TaVGe [P-62m]
functional: PET-OMat-S (machine-learned potential)
volume: 15.4 Å³/atom

Mo₃CoPt₂Ni₂ [#47], at the lattice parameters of Fe₃CoPt₂Ni₂
functional: DFT-PBEsol
density of states within about 0.2 eV of the Fermi level: 0.961 states/eV per atom